{"compound": "NiCu₂Al", "space_group": "P2/m", "system": "ε_biax = +2.4% in the (010) plane", "method": "PBEsol", "distance from copper to the furthest atom in its first coordination sphere [Å]": 2.656, "perpendicular strain ε⊥ along the (010) normal [%]": -2.418}
{"compound": "Sr2HfPbO6", "space_group": "P4/mmm", "method": "r2SCAN", "calculated min. direct gap [eV]": 1.804}
{"compound": "K₆Si₂O₇", "space_group": "P2₁/c", "system": "uniaxial [010] strain of +0.8%", "method": "PBEsol", "electron effective mass m* [m_0]": 0.47}
{"compound": "AgCuSn", "space_group": "P3m1", "method": "PBEsol", "remark": "doubtful", "avg. Fermi velocity vF [10⁵ m/s]": 9.705}
{"compound": "CsAgH2", "space_group": "R-3m", "method": "PBEsol", "heat of formation [eV atom⁻¹]": 0.27}
{"compound": "SnSi₃", "space_group": "R3m", "system": "uniaxial [11-20] strain of +0.5%", "method": "AM05", "lowest ω_opt(Γ) (< 0 if imaginary) [cm⁻¹]": 75.29}
{"compound": "VTi₃Si₂Ge₂", "space_group": "Pmmm", "method": "PBEsol", "remark": "without LO-TO splitting", "highest Γ-point phonon frequency [cm⁻¹]": 395}
{"compound": "NaSbTe2", "space_group": "P3m1", "method": "PBEsol", "electron effective mass m* [m_0]": 0.16}
{"compound": "B₂NP", "space_group": "P-6m2", "system": "at a pressure of 4.5 GPa", "method": "rSCAN", "electron effective mass m* [m_0]": 0.11}
{"compound": "W₄Ag", "space_group": "Fmmm", "system": "ε_biax = +1.2% in the (001) plane", "method": "PBE", "unit cell dimension a [Å]": 3.218, "lattice parameter b [Å]": 4.527, "unit-cell parameter c [Å]": 22.89, "ρ [g/cm^3]": 16.79, "nearest-neighbor distance averaged over all atoms [Å]": 2.735, "d_min(Ag–first shell) [Å]": 2.777}
{"compound": "NiSn₂O₅", "space_group": "Cmcm", "method": "PBE+U", "heat of formation [eV atom⁻¹]": -1.83}
{"compound": "Pb₆C₅Ge", "space_group": "P3m1", "method": "LDA", "remark": "doubtful: this method may have relaxed the cell to another structure than the given one", "atomic volume [Å³ per atom]": 20.2}